With PET-OMat-S (machine-learned potential), we obtain for γ''-NbNi<sub>3</sub> (-1% uniaxial strain along [001]) (remark: without LO-TO splitting) an ω<sub>max</sub>(Γ) of 243 cm-1.
Calculations on tetragonal In<sub>2</sub>Ga<sub>2</sub>AlAs<sub>5</sub> (I-4m2) (+1.6% biaxial strain in the (001) plane, other dimensions held) with PET-OMat-S (machine-learned potential) (remark: without LO-TO splitting) yield an ω<sub>max</sub>(Γ) of 335 cm-1.